Relaxed structures from a DFT study of Ti substituting for Al at the coincidence interface of Al-terminated θ-CuAl2(001) with Ti(0001)

They can include metastable forms and reference structures, such as a clean host or a free molecule. Learned potentials proposed many of the starting structures, and made any amorphous part.

A periodic cell (Al59Cu30Ti61, net moment 0.4 μB), relaxed in r2SCAN with the first 33 atoms held:
150
Lattice="6.0007 6.0007 0 -12.0015 6.0007 0 -1.7239 -0.3663 21.6312" pbc="T T T"
Cu -4.832 5.656 0.276
Al -7.832 8.625 0.277
Al -4.163 10.399 0.41
Al -1.536 2.36 0.466
Ti 0.922 6.165 18.392
Ti -7.492 8.605 18.368
Ti -3.84 4.972 18.502
Ti -0.301 1.353 18.566
Ti -6.139 2.636 18.611
Ti 3.599 5.186 18.623
Ti -8.747 3.722 18.656
Ti -0.957 4.064 18.813
Ti -9.323 6.45 18.86
Ti -4.796 7.582 18.874
Ti 1.766 3.114 19.14
Ti -6.548 5.341 19.232
Ti -2.065 6.854 19.246
Ti -3.009 1.9 19.301
Ti -5.499 10.45 19.293
Cu -2.578 4.207 20.701
Cu 0.561 7.338 20.675
Cu -8.02 9.751 20.707
Al -4.906 3.702 20.839
Cu -11.01 6.674 20.825
Al 1.985 5.353 20.946
Al -6.831 7.6 20.859
Al -1.377 0.163 21.082
Al -0.518 2.738 21.098
Al -9.131 5.097 21.092
Al -7.426 2.849 21.201
Al -4.099 6.186 21.247
Cu -3.94 8.69 21.194
Al -0.828 5.589 21.53
Cu -3.82 7.812 1.314
Cu -6.858 10.855 1.304
Cu -0.991 4.83 1.375
Cu -10.002 7.788 1.39
Cu 2.038 7.777 1.368
Cu -6.716 4.525 1.489
Al -7.876 6.684 2.377
Al -5.963 8.69 2.467
Al 0.053 2.77 2.626
Al -3 3.826 2.561
Al 3.038 3.85 2.559
Al 1.093 5.748 2.63
Al -1.944 6.799 2.58
Al 4.118 6.771 2.611
Al -2.818 9.748 2.61
Al -10.8 5.709 2.663
Al -4.887 5.809 2.724
Al 0.032 8.611 2.718
Cu -0.949 4.785 3.743
Cu -6.871 10.749 3.718
Cu -3.888 1.776 3.758
Cu -6.911 4.794 3.85
Cu -9.886 7.772 3.766
Cu -3.929 7.844 3.786
Al -1.847 2.726 4.912
Al 1.131 3.856 4.949
Al 3.049 5.699 4.928
Al 0.035 6.844 4.946
Al -7.874 8.758 4.934
Al 0.058 0.814 4.952
Al -4.852 3.828 4.979
Al -8.928 5.763 5.005
Al -3.003 5.779 4.957
Al -5.977 6.883 5.016
Al -1.854 8.737 5.043
Al -4.855 9.849 4.979
Cu -3.888 1.763 6.132
Cu -0.963 4.808 6.099
Cu -6.88 10.779 6.144
Cu -6.882 4.791 6.234
Cu -9.919 7.8 6.17
Cu -3.913 7.845 6.208
Al -1.826 0.818 7.2
Al -3.049 3.869 7.247
Al -0.006 2.796 7.263
Al 3.138 3.768 7.319
Al 1.152 5.663 7.254
Al -1.862 6.906 7.322
Al -5.853 2.729 7.375
Al -10.908 5.825 7.415
Al -4.907 5.866 7.386
Al -7.862 6.882 7.381
Al -5.953 8.795 7.42
Al -2.949 9.911 7.41
Cu -3.742 1.717 8.522
Cu -1.102 4.885 8.46
Cu -10.001 7.888 8.632
Cu -6.93 10.861 8.644
Cu -6.832 4.829 8.673
Cu -3.901 7.889 8.682
Al -0.388 1.193 9.499
Al -1.61 8.618 9.493
Al 2.852 5.394 9.567
Al -3.312 5.72 9.689
Al -8.904 5.829 9.683
Ti 0.309 6.596 9.714
Al -4.812 10.013 9.685
Al -2.209 3.225 9.792
Al 0.586 3.742 9.804
Al -5.924 6.87 9.839
Al -7.934 8.834 9.832
Al -4.983 3.382 9.919
Ti -3.382 1.373 11.386
Ti -10.35 7.71 11.403
Ti -7.022 4.388 11.525
Ti -1.33 5.37 11.489
Ti -3.153 8.045 11.536
Ti -6.845 11.524 11.499
Ti 1.372 5.071 11.905
Ti -7.822 6.981 11.887
Ti -5.919 8.869 11.89
Ti -0.873 2.451 12.079
Ti -3.484 3.959 12.093
Ti -9.806 4.867 12.132
Ti -0.089 7.682 12.113
Ti -4.85 6.137 12.369
Ti -8.486 9.569 12.435
Ti -5.621 3.42 14.037
Ti 3.767 5.728 13.985
Ti -2.097 6.965 13.968
Ti -3.176 2.219 14.1
Ti 1.411 3.328 14.1
Ti -1.014 4.477 14.084
Ti -6.864 5.777 14.149
Ti -9.441 6.876 14.058
Ti -5.765 10.594 14.057
Ti -8.354 3.622 14.179
Ti -4.51 8.135 14.158
Ti 1.12 6.072 14.391
Ti -0.085 1.197 14.491
Ti -7.184 8.359 14.54
Ti -3.601 4.893 14.709
Ti -0.291 7.553 16.043
Ti -8.696 9.933 16.097
Ti -9.856 5.046 16.198
Ti -1.482 2.74 16.368
Ti -5.108 6.358 16.366
Ti -3.043 0.588 16.496
Ti -6.687 4.167 16.564
Ti 0.71 4.223 16.62
Ti -7.739 6.598 16.64
Ti -10.231 7.716 16.624
Ti -4.168 3.009 16.691
Ti -12.522 5.411 16.665
Ti -1.753 5.428 16.651
Ti -2.917 7.904 16.684
Ti -5.413 9.005 16.654

A slab (Al59Cu30Ti61, net moment 6.5 μB), relaxed in r2SCAN with the first 33 atoms held:
150
Lattice="6.0007 6.0007 0 -12.0015 6.0007 0 0 0 32.61" pbc="T T F"
Ti -7.492 8.605 13.248
Ti 0.922 6.165 13.272
Ti -0.301 1.353 13.446
Ti -3.84 4.972 13.382
Ti 3.599 5.186 13.503
Ti -0.138 8.637 13.491
Ti -2.746 9.723 13.536
Ti -0.957 4.064 13.693
Ti -9.323 6.45 13.74
Ti -4.796 7.582 13.754
Ti 1.766 3.114 14.02
Ti -6.548 5.341 14.112
Ti -2.065 6.854 14.126
Ti -3.009 1.9 14.181
Ti -5.499 10.45 14.173
Cu -2.578 4.207 15.581
Cu 0.561 7.338 15.555
Cu -8.02 9.751 15.587
Al -4.906 3.702 15.719
Cu -11.01 6.674 15.705
Al -6.831 7.6 15.739
Al 1.985 5.353 15.826
Al -0.518 2.738 15.978
Al -9.131 5.097 15.972
Al 4.624 6.164 15.962
Al -4.099 6.186 16.127
Cu -3.94 8.69 16.074
Al -1.425 8.85 16.081
Al -0.828 5.589 16.41
Cu -6.556 5.29 16.787
Al -9.556 8.259 16.788
Al -5.887 10.033 16.922
Al -3.26 1.994 16.977
Ti -2.149 5.582 6.499
Ti -7.035 4.197 6.625
Ti 2.476 6.78 6.649
Ti 1.298 1.801 6.702
Ti 0.706 4.709 6.695
Ti 5.41 5.877 6.683
Ti -7.882 7.08 6.691
Ti -3.024 8.299 6.706
Ti -5.912 8.976 6.737
Ti -3.987 3.597 6.79
Ti -1.342 2.506 7.04
Ti -9.729 4.928 7.022
Ti 3.449 3.721 7.11
Ti -0.163 7.314 7.094
Ti -4.891 6.174 7.162
Ti -5.763 3.296 8.896
Ti -1.035 4.471 8.865
Ti 3.782 5.667 8.859
Ti -6.857 5.791 8.935
Ti -3.253 2.195 9.022
Ti 1.502 3.341 8.955
Ti -9.432 6.827 8.95
Ti -2.108 6.993 8.965
Ti -4.588 8.093 8.999
Ti -5.67 10.605 8.95
Ti 1.14 6.019 9.185
Ti -2.456 9.676 9.191
Ti -0.115 1.258 9.264
Ti -3.657 4.854 9.35
Ti -7.256 8.428 9.251
Ti 3.294 3.898 11.037
Ti -0.283 7.497 10.978
Ti -1.501 2.715 11.233
Ti -9.887 5.05 11.231
Ti -5.096 6.323 11.203
Ti -6.717 4.165 11.438
Ti 2.922 6.586 11.381
Ti 0.682 4.221 11.471
Ti -1.817 5.38 11.461
Ti -7.739 6.628 11.469
Ti -10.269 7.713 11.486
Ti -5.462 8.985 11.487
Ti -6.548 11.444 11.509
Ti -4.184 3.031 11.553
Ti -2.935 7.877 11.587
Cu 3.394 4.492 17.814
Cu -5.54 7.439 17.816
Cu 0.262 1.41 17.883
Cu -2.697 4.447 17.906
Cu 0.302 7.41 17.907
Cu -2.452 10.131 17.987
Al -9.604 6.3 18.855
Al -7.698 8.317 18.94
Al -1.669 2.397 19.136
Al -4.7 3.433 19.127
Al 1.28 3.492 19.051
Al -3.689 6.389 19.095
Al 2.37 6.412 19.139
Al -4.554 9.354 19.132
Al -6.593 5.385 19.239
Al -0.662 5.392 19.182
Al -6.54 11.336 19.157
Al -1.709 8.23 19.269
Cu 0.394 1.394 20.238
Cu 3.38 4.389 20.215
Cu -8.644 4.39 20.337
Cu -2.668 4.394 20.301
Cu -5.675 7.441 20.272
Cu 0.359 7.397 20.326
Al 4.323 6.459 21.435
Al -9.609 8.388 21.41
Al -6.61 9.454 21.436
Al -3.579 2.369 21.489
Al -6.565 3.475 21.517
Al -0.597 3.452 21.464
Al -10.652 5.369 21.458
Al -4.679 5.4 21.531
Al 1.297 5.365 21.485
Al -7.709 6.498 21.487
Al -1.711 6.447 21.569
Al -3.595 8.321 21.581
Cu 0.378 1.394 22.625
Cu 3.349 4.438 22.62
Cu -2.601 4.375 22.713
Cu -8.602 4.458 22.712
Cu 0.406 7.45 22.723
Cu -5.688 7.468 22.706
Al -1.633 2.351 23.836
Al 1.302 3.473 23.779
Al -9.562 6.519 23.826
Al 2.464 6.489 23.829
Al -7.705 8.429 23.835
Al -6.562 11.333 23.774
Al -4.631 3.507 23.896
Al -6.558 5.443 23.89
Al -0.613 5.4 23.889
Al -1.676 8.384 23.876
Al -4.643 9.436 23.886
Ti -3.65 6.413 23.997
Cu 0.401 1.399 25.06
Cu 3.353 4.45 25.064
Cu -8.586 4.526 25.166
Cu 0.474 7.465 25.173
Cu -2.586 4.4 25.27
Cu -5.656 7.475 25.272
Al 1.284 5.322 26.044
Al -4.718 11.336 26.048
Al -3.336 2.203 26.093
Al -0.518 3.413 26.123
Al -4.889 5.184 26.125
Al 4.483 6.336 26.148
Al -1.643 6.595 26.091
Al -7.851 6.716 26.098
Al -3.466 8.418 26.1
Al -6.632 9.544 26.125
Al 2.279 2.532 26.167
Al -0.722 9.331 26.277

A slab (Al59Cu30Ti61, net moment 6.5 μB), relaxed in r2SCAN with the first 33 atoms held:
150
Lattice="6.0007 6.0007 0 -12.0015 6.0007 0 0 0 32.61" pbc="T T F"
Ti -7.492 8.605 13.248
Ti 0.922 6.165 13.272
Ti -0.301 1.353 13.446
Ti -3.84 4.972 13.382
Ti 3.599 5.186 13.503
Ti -0.138 8.637 13.491
Ti -2.746 9.723 13.536
Ti -0.957 4.064 13.693
Ti -9.323 6.45 13.74
Ti -4.796 7.582 13.754
Ti 1.766 3.114 14.02
Ti -6.548 5.341 14.112
Ti -2.065 6.854 14.126
Ti -3.009 1.9 14.181
Ti -5.499 10.45 14.173
Cu -2.578 4.207 15.581
Cu 0.561 7.338 15.555
Cu -8.02 9.751 15.587
Al -4.906 3.702 15.719
Cu -11.01 6.674 15.705
Al -6.831 7.6 15.739
Al 1.985 5.353 15.826
Al -0.518 2.738 15.978
Al -9.131 5.097 15.972
Al 4.624 6.164 15.962
Al -4.099 6.186 16.127
Cu -3.94 8.69 16.074
Al -1.425 8.85 16.081
Al -0.828 5.589 16.41
Cu -6.556 5.29 16.787
Al -9.556 8.259 16.788
Al -5.887 10.033 16.922
Al -3.26 1.994 16.977
Ti -2.15 5.58 6.499
Ti -7.035 4.196 6.624
Ti 2.477 6.78 6.649
Ti 1.299 1.801 6.702
Ti 0.707 4.709 6.695
Ti 5.411 5.877 6.683
Ti -7.882 7.081 6.692
Ti -3.024 8.299 6.705
Ti -5.912 8.976 6.738
Ti -3.988 3.597 6.791
Ti -1.342 2.506 7.038
Ti -9.729 4.928 7.022
Ti 3.45 3.721 7.109
Ti -0.163 7.313 7.094
Ti -4.891 6.174 7.161
Ti -5.763 3.295 8.896
Ti -1.035 4.47 8.864
Ti 3.782 5.667 8.859
Ti -6.857 5.79 8.935
Ti -3.253 2.195 9.022
Ti 1.503 3.341 8.954
Ti -9.432 6.827 8.95
Ti -2.108 6.992 8.965
Ti -4.588 8.092 8.999
Ti -5.669 10.604 8.951
Ti 1.14 6.019 9.185
Ti -2.456 9.675 9.191
Ti -0.115 1.258 9.264
Ti -3.657 4.853 9.35
Ti -7.256 8.428 9.251
Ti 3.293 3.898 11.037
Ti -0.283 7.497 10.979
Ti -1.501 2.715 11.233
Ti -9.888 5.05 11.232
Ti -5.096 6.322 11.203
Ti -6.716 4.165 11.437
Ti 2.922 6.585 11.381
Ti 0.681 4.22 11.47
Ti -1.818 5.38 11.46
Ti -7.74 6.627 11.469
Ti -10.268 7.713 11.486
Ti -5.463 8.985 11.487
Ti -6.549 11.444 11.509
Ti -4.184 3.03 11.554
Ti -2.936 7.877 11.587
Cu 3.391 4.507 17.809
Cu -5.551 7.424 17.818
Cu 0.244 1.408 17.881
Cu -2.727 4.464 17.918
Cu 0.316 7.388 17.915
Cu -2.438 10.141 17.979
Al -9.623 6.328 18.874
Al 1.288 3.477 19.038
Al -7.712 8.338 18.961
Al -4.709 3.42 19.125
Al -3.669 6.431 19.117
Al -4.548 9.351 19.089
Al -1.676 2.421 19.163
Al -6.613 5.406 19.233
Al -0.652 5.378 19.186
Al 2.367 6.419 19.172
Al -1.702 8.234 19.24
Al -6.552 11.337 19.151
Cu 0.356 1.4 20.243
Cu 3.364 4.398 20.217
Cu -8.673 4.423 20.313
Cu -2.68 4.41 20.323
Cu 0.357 7.394 20.338
Cu -5.687 7.462 20.266
Al -10.719 5.392 21.444
Al -7.788 6.535 21.445
Al 4.288 6.462 21.447
Al -6.64 9.482 21.44
Al -3.629 2.379 21.533
Al 2.315 2.44 21.478
Al -6.641 3.487 21.511
Al -0.619 3.474 21.532
Al 1.275 5.347 21.534
Al -4.758 5.412 21.481
Al -1.739 6.482 21.522
Al -3.651 8.384 21.529
Cu 0.281 1.397 22.65
Cu -8.715 4.475 22.689
Cu -2.743 4.455 22.712
Cu 3.348 4.471 22.651
Cu -5.738 7.468 22.675
Cu 0.303 7.474 22.737
Al -6.686 5.443 23.831
Al -9.698 6.545 23.839
Al -7.806 8.448 23.836
Al -1.723 2.396 23.859
Al -4.795 3.538 23.91
Ti 1.259 3.489 23.899
Al -0.685 5.429 23.889
Al 5.329 5.415 23.857
Al -3.668 6.528 23.852
Al 2.346 6.456 23.878
Al -1.765 8.413 23.881
Al -4.785 9.533 23.856
Cu -8.771 4.481 25.126
Cu -5.75 7.522 25.116
Cu 0.274 1.464 25.183
Cu -2.789 4.471 25.172
Cu 3.274 4.465 25.203
Cu 0.277 7.535 25.209
Al -3.519 2.274 26.055
Al -6.687 3.642 26.106
Al -0.694 3.585 26.097
Al 1.137 5.415 26.1
Al -4.852 5.478 26.108
Al -9.564 8.293 26.082
Al -3.606 8.337 26.069
Al -6.644 9.577 26.117
Al -4.812 11.401 26.124
Al 4.317 6.429 26.193
Al -7.719 6.459 26.151
Al -1.748 6.478 26.189

A slab (Al59Cu30Ti61, net moment 7.4 μB), relaxed in r2SCAN with the first 33 atoms held:
150
Lattice="6.0007 6.0007 0 -12.0015 6.0007 0 0 0 32.61" pbc="T T F"
Ti -7.492 8.605 13.248
Ti 0.922 6.165 13.272
Ti -0.301 1.353 13.446
Ti -3.84 4.972 13.382
Ti 3.599 5.186 13.503
Ti -0.138 8.637 13.491
Ti -2.746 9.723 13.536
Ti -0.957 4.064 13.693
Ti -9.323 6.45 13.74
Ti -4.796 7.582 13.754
Ti 1.766 3.114 14.02
Ti -6.548 5.341 14.112
Ti -2.065 6.854 14.126
Ti -3.009 1.9 14.181
Ti -5.499 10.45 14.173
Cu -2.578 4.207 15.581
Cu 0.561 7.338 15.555
Cu -8.02 9.751 15.587
Al -4.906 3.702 15.719
Cu -11.01 6.674 15.705
Al -6.831 7.6 15.739
Al 1.985 5.353 15.826
Al -0.518 2.738 15.978
Al -9.131 5.097 15.972
Al 4.624 6.164 15.962
Al -4.099 6.186 16.127
Cu -3.94 8.69 16.074
Al -1.425 8.85 16.081
Al -0.828 5.589 16.41
Cu -6.556 5.29 16.787
Al -9.556 8.259 16.788
Al -5.887 10.033 16.922
Al -3.26 1.994 16.977
Ti -2.151 5.581 6.5
Ti -7.036 4.196 6.625
Ti 2.476 6.78 6.649
Ti 1.298 1.802 6.702
Ti 0.707 4.709 6.695
Ti 5.411 5.877 6.683
Ti -7.883 7.081 6.691
Ti -3.025 8.299 6.705
Ti -5.913 8.977 6.738
Ti -3.989 3.597 6.789
Ti -1.342 2.507 7.039
Ti -9.73 4.928 7.022
Ti 3.449 3.722 7.109
Ti -0.163 7.313 7.095
Ti -4.892 6.175 7.16
Ti -5.763 3.296 8.896
Ti -1.036 4.471 8.865
Ti 3.782 5.667 8.858
Ti -6.858 5.791 8.934
Ti -3.254 2.195 9.022
Ti 1.503 3.342 8.955
Ti -9.433 6.827 8.95
Ti -2.109 6.993 8.965
Ti -4.589 8.093 8.998
Ti -5.67 10.605 8.951
Ti 1.14 6.019 9.185
Ti -2.457 9.676 9.192
Ti -0.116 1.258 9.264
Ti -3.657 4.854 9.348
Ti -7.257 8.428 9.252
Ti 3.293 3.899 11.038
Ti -0.284 7.497 10.979
Ti -1.501 2.716 11.233
Ti -9.888 5.051 11.232
Ti -5.096 6.323 11.202
Ti -6.716 4.165 11.437
Ti 2.921 6.587 11.381
Ti 0.681 4.221 11.471
Ti -1.819 5.381 11.461
Ti -7.74 6.628 11.469
Ti -10.269 7.713 11.487
Ti -5.463 8.985 11.487
Ti -6.55 11.444 11.508
Ti -4.185 3.032 11.551
Ti -2.936 7.878 11.587
Cu 3.393 4.491 17.825
Cu -5.538 7.426 17.818
Cu 0.273 1.403 17.895
Cu -2.725 4.46 17.899
Cu 0.342 7.372 17.902
Cu -2.451 10.138 17.981
Al -9.605 6.314 18.869
Al -7.698 8.319 18.946
Al -1.646 2.411 19.126
Al -4.71 3.42 19.11
Al 1.292 3.47 19.082
Al -3.653 6.427 19.111
Al -4.557 9.362 19.109
Al -6.607 5.39 19.227
Al -0.646 5.374 19.159
Al 2.399 6.408 19.16
Al -1.67 8.24 19.219
Al -6.552 11.334 19.175
Cu 3.375 4.371 20.248
Cu 0.384 1.384 20.272
Cu -8.649 4.401 20.324
Cu -2.669 4.385 20.284
Cu -5.684 7.443 20.263
Cu 0.376 7.388 20.311
Al -3.602 2.349 21.498
Al 2.375 2.374 21.475
Al -0.591 3.445 21.483
Al -6.592 3.451 21.521
Al 1.306 5.341 21.503
Al -10.674 5.371 21.481
Al -4.711 5.379 21.456
Al -1.704 6.442 21.505
Al 4.31 6.434 21.493
Al -7.729 6.469 21.506
Al -3.617 8.336 21.527
Al -6.622 9.456 21.46
Cu 0.339 1.391 22.694
Cu -8.643 4.401 22.699
Cu -2.655 4.399 22.66
Cu 3.341 4.407 22.695
Cu -5.683 7.422 22.666
Cu 0.349 7.416 22.705
Al -1.713 2.332 23.826
Al -0.583 5.304 23.82
Al -7.733 8.37 23.841
Al -4.762 9.484 23.824
Al 1.347 3.404 23.907
Al -4.723 3.473 23.883
Al -6.603 5.361 23.89
Al 5.346 5.397 23.914
Al -9.601 6.42 23.871
Al -3.672 6.407 23.855
Al 2.354 6.453 23.875
Al -1.746 8.312 23.866
Cu -2.653 4.334 25.085
Cu -5.741 7.423 25.106
Cu 0.25 7.354 25.135
Cu -2.707 10.312 25.128
Cu 0.35 1.386 25.197
Cu 3.327 4.415 25.215
Al -0.562 3.497 26.076
Al 1.246 5.355 26.141
Al -1.805 6.392 26.086
Al 4.069 6.673 26.073
Al -9.4 8.136 26.086
Al -3.667 8.255 26.08
Al -6.559 9.527 26.095
Al -4.684 11.321 26.149
Al -6.625 3.441 26.168
Ti -4.724 5.342 26.194
Al -3.857 2.502 26.293
Al -7.569 6.2 26.312

A slab (Al59Cu30Ti61, net moment 6.4 μB), relaxed in r2SCAN with the first 33 atoms held:
150
Lattice="6.0007 6.0007 0 -12.0015 6.0007 0 0 0 32.61" pbc="T T F"
Ti -7.492 8.605 13.248
Ti 0.922 6.165 13.272
Ti -0.301 1.353 13.446
Ti -3.84 4.972 13.382
Ti 3.599 5.186 13.503
Ti -0.138 8.637 13.491
Ti -2.746 9.723 13.536
Ti -0.957 4.064 13.693
Ti -9.323 6.45 13.74
Ti -4.796 7.582 13.754
Ti 1.766 3.114 14.02
Ti -6.548 5.341 14.112
Ti -2.065 6.854 14.126
Ti -3.009 1.9 14.181
Ti -5.499 10.45 14.173
Cu -2.578 4.207 15.581
Cu 0.561 7.338 15.555
Cu -8.02 9.751 15.587
Al -4.906 3.702 15.719
Cu -11.01 6.674 15.705
Al -6.831 7.6 15.739
Al 1.985 5.353 15.826
Al -0.518 2.738 15.978
Al -9.131 5.097 15.972
Al 4.624 6.164 15.962
Al -4.099 6.186 16.127
Cu -3.94 8.69 16.074
Al -1.425 8.85 16.081
Al -0.828 5.589 16.41
Cu -6.556 5.29 16.787
Al -9.556 8.259 16.788
Al -5.887 10.033 16.922
Al -3.26 1.994 16.977
Ti -2.152 5.58 6.501
Ti -7.036 4.196 6.625
Ti 2.476 6.78 6.65
Ti 1.298 1.802 6.702
Ti 0.705 4.71 6.695
Ti 5.41 5.878 6.684
Ti -7.883 7.082 6.692
Ti -3.025 8.299 6.705
Ti -5.913 8.978 6.737
Ti -3.99 3.596 6.79
Ti -1.342 2.507 7.039
Ti -9.73 4.929 7.021
Ti 3.449 3.722 7.109
Ti -0.164 7.314 7.095
Ti -4.893 6.174 7.161
Ti -5.764 3.296 8.896
Ti -1.036 4.471 8.866
Ti 3.782 5.667 8.86
Ti -6.858 5.791 8.935
Ti -3.254 2.195 9.022
Ti 1.502 3.342 8.954
Ti -9.433 6.827 8.95
Ti -2.109 6.993 8.966
Ti -4.589 8.092 8.998
Ti -5.67 10.605 8.95
Ti 1.14 6.02 9.185
Ti -2.457 9.676 9.191
Ti -0.116 1.259 9.264
Ti -3.658 4.854 9.349
Ti -7.257 8.429 9.251
Ti 3.293 3.898 11.038
Ti -0.284 7.498 10.979
Ti -1.502 2.715 11.235
Ti -9.888 5.05 11.232
Ti -5.097 6.323 11.203
Ti -6.717 4.166 11.437
Ti 2.921 6.587 11.381
Ti 0.681 4.221 11.47
Ti -1.818 5.381 11.462
Ti -7.74 6.628 11.468
Ti -10.27 7.713 11.486
Ti -5.464 8.985 11.486
Ti -6.549 11.444 11.508
Ti -4.185 3.032 11.553
Ti -2.936 7.879 11.587
Cu 3.414 4.484 17.839
Cu -5.546 7.413 17.815
Cu 0.27 1.394 17.906
Cu -2.698 4.451 17.905
Cu 0.343 7.356 17.901
Cu -2.432 10.149 17.977
Al -9.603 6.32 18.897
Al -7.685 8.325 18.976
Al -1.652 2.394 19.147
Al -4.687 3.404 19.102
Al 1.326 3.443 19.093
Al -3.654 6.424 19.11
Al -4.522 9.335 19.075
Al -6.582 5.385 19.218
Al -0.628 5.359 19.176
Al 2.408 6.403 19.159
Al -1.682 8.239 19.221
Al -6.516 11.306 19.203
Cu 0.396 1.366 20.286
Cu -8.637 4.422 20.316
Cu -2.668 4.394 20.292
Cu 3.404 4.37 20.267
Cu -5.673 7.439 20.264
Cu 0.382 7.392 20.305
Al -3.606 2.367 21.501
Al -6.593 3.461 21.495
Al -0.612 3.473 21.486
Al -10.673 5.347 21.534
Al -4.723 5.38 21.465
Al 1.29 5.354 21.493
Al -7.705 6.473 21.491
Al -1.717 6.472 21.473
Al 4.309 6.453 21.488
Al -9.614 8.378 21.491
Al -3.632 8.378 21.534
Al -6.577 9.45 21.526
Cu 0.338 1.446 22.687
Cu -8.61 4.442 22.702
Cu 3.318 4.427 22.689
Cu -2.688 4.455 22.677
Cu -5.686 7.385 22.686
Cu 0.317 7.432 22.703
Al -1.731 2.378 23.838
Al -0.633 5.388 23.835
Al -4.745 3.499 23.866
Al 1.272 3.492 23.88
Al -6.626 5.404 23.892
Al 5.381 5.381 23.863
Al -9.619 6.442 23.888
Al -3.655 6.523 23.853
Al 2.381 6.478 23.859
Al -7.684 8.386 23.879
Al -1.743 8.416 23.884
Ti -4.665 9.44 23.93
Cu -2.72 4.451 25.107
Cu 0.311 7.472 25.145
Cu 0.323 1.492 25.16
Cu -8.668 4.439 25.242
Cu 3.266 4.442 25.177
Cu -5.685 7.445 25.224
Al -3.545 2.312 26.061
Al -6.565 3.552 26.135
Al -0.666 3.555 26.094
Al -4.745 5.384 26.142
Al 1.176 5.383 26.095
Al -3.501 8.246 26.107
Al -9.508 8.27 26.075
Al -6.64 9.577 26.108
Al -4.807 11.404 26.114
Al -7.659 6.425 26.216
Al -1.662 6.402 26.163
Al 4.318 6.457 26.163

A slab (Al60Cu30Ti60, net moment 5.2 μB), relaxed in r2SCAN with the first 33 atoms held:
150
Lattice="6.0007 6.0007 0 -12.0015 6.0007 0 0 0 32.61" pbc="T T F"
Ti -7.492 8.605 13.248
Ti 0.922 6.165 13.272
Ti -0.301 1.353 13.446
Ti -3.84 4.972 13.382
Ti 3.599 5.186 13.503
Ti -0.138 8.637 13.491
Ti -2.746 9.723 13.536
Ti -0.957 4.064 13.693
Ti -9.323 6.45 13.74
Ti -4.796 7.582 13.754
Ti 1.766 3.114 14.02
Ti -6.548 5.341 14.112
Ti -2.065 6.854 14.126
Ti -3.009 1.9 14.181
Ti -5.499 10.45 14.173
Cu -2.578 4.207 15.581
Cu 0.561 7.338 15.555
Cu -8.02 9.751 15.587
Al -4.906 3.702 15.719
Cu -11.01 6.674 15.705
Al -6.831 7.6 15.739
Al 1.985 5.353 15.826
Al -0.518 2.738 15.978
Al -9.131 5.097 15.972
Al 4.624 6.164 15.962
Al -4.099 6.186 16.127
Cu -3.94 8.69 16.074
Al -1.425 8.85 16.081
Al -0.828 5.589 16.41
Cu -6.556 5.29 16.787
Al -9.556 8.259 16.788
Al -5.887 10.033 16.922
Al -3.26 1.994 16.977
Ti -7.063 4.184 6.634
Ti -2.205 5.512 6.553
Ti 1.308 1.833 6.687
Ti 0.706 4.711 6.695
Ti 5.445 5.886 6.698
Ti 2.483 6.78 6.656
Ti -7.878 7.086 6.699
Ti -3.031 8.281 6.701
Ti -5.915 8.994 6.737
Ti -4.035 3.582 6.771
Ti -1.339 2.508 7.024
Ti -9.74 4.919 7.027
Ti 3.456 3.725 7.101
Ti -0.173 7.308 7.1
Ti -4.93 6.163 7.152
Ti -5.771 3.291 8.898
Ti -1.027 4.462 8.873
Ti 3.785 5.67 8.853
Ti -6.871 5.78 8.942
Ti -9.443 6.826 8.941
Ti -3.247 2.205 9.012
Ti 1.515 3.347 8.957
Ti -2.107 6.985 8.966
Ti -4.599 8.08 8.992
Ti -5.673 10.598 8.964
Ti 1.143 6.027 9.183
Ti -2.469 9.664 9.191
Ti -0.115 1.265 9.257
Ti -3.665 4.859 9.336
Ti -7.263 8.425 9.252
Ti 3.297 3.902 11.041
Ti -0.287 7.492 10.983
Ti -1.501 2.712 11.239
Ti -9.887 5.051 11.232
Ti -5.102 6.317 11.207
Ti -6.723 4.162 11.437
Ti 2.92 6.589 11.378
Ti -4.187 3.035 11.544
Ti 0.68 4.224 11.468
Ti -1.824 5.376 11.46
Ti -7.743 6.628 11.47
Ti -10.271 7.715 11.482
Ti -5.466 8.983 11.484
Ti -6.548 11.448 11.511
Ti -2.94 7.874 11.585
Cu 3.398 4.488 17.821
Cu -5.543 7.426 17.824
Cu 0.267 1.408 17.89
Cu -2.716 4.456 17.905
Cu 0.333 7.375 17.902
Cu -2.448 10.141 17.983
Al -9.604 6.313 18.862
Al -7.691 8.319 18.951
Al -1.659 2.411 19.134
Al -4.706 3.424 19.104
Al 1.292 3.476 19.063
Al -3.661 6.42 19.105
Al 2.393 6.409 19.148
Al -4.551 9.36 19.104
Al -6.597 5.391 19.228
Al -0.644 5.373 19.163
Al -1.683 8.233 19.22
Al -6.547 11.337 19.164
Cu 3.379 4.376 20.234
Cu 0.385 1.389 20.256
Cu -8.646 4.41 20.325
Cu -2.673 4.4 20.296
Cu -5.668 7.443 20.277
Cu 0.377 7.394 20.31
Al -9.616 8.376 21.445
Al -3.598 2.358 21.491
Al -6.6 3.446 21.512
Al -0.605 3.46 21.48
Al 1.303 5.346 21.487
Al -10.673 5.371 21.468
Al -4.713 5.376 21.483
Al -1.691 6.448 21.504
Al 4.312 6.446 21.463
Al -7.714 6.472 21.502
Al -3.603 8.348 21.523
Al -6.611 9.449 21.462
Cu 0.349 1.405 22.658
Cu -8.651 4.406 22.71
Cu -2.662 4.416 22.686
Cu 3.352 4.414 22.66
Cu -5.658 7.417 22.693
Cu 0.355 7.406 22.713
Al -1.709 2.352 23.832
Al 1.307 3.452 23.832
Al -7.712 8.37 23.85
Al -6.599 11.354 23.833
Al -4.71 3.468 23.863
Al -6.602 5.372 23.869
Al -0.596 5.352 23.86
Al -9.603 6.467 23.852
Al -3.599 6.476 23.854
Al 2.404 6.453 23.855
Al -1.696 8.36 23.887
Al -4.707 9.468 23.868
Cu 0.349 1.406 25.114
Cu -2.654 4.409 25.131
Cu 3.346 4.411 25.133
Cu -8.655 4.411 25.169
Cu -5.662 7.425 25.153
Cu 0.354 7.408 25.171
Al -3.546 2.319 26.078
Al -6.543 3.523 26.098
Al -0.584 3.47 26.079
Al 1.256 5.298 26.081
Al -4.713 5.361 26.102
Al -7.753 6.513 26.092
Al -1.733 6.475 26.105
Al 4.284 6.482 26.08
Al -9.596 8.347 26.101
Al -3.569 8.314 26.1
Al -6.582 9.511 26.093
Al -4.741 11.338 26.092
